Simulation summary

DFT (PBEsol) predicts that HfTiCu3 in P4/nmm (remark: without LO-TO splitting) has a highest zone-center phonon of 314 cm-1.
DFT (r2SCAN) gives a (101)-oriented tetragonal CuGa2Te4 surface in I-42m, tetragonal (t_film = 10.3 Å) a mean distance to the nearest neighbour of 2.559 Å, a distance between the film's outermost nuclei of 9.412 Å and a shortest distance between two atoms of 2.498 Å.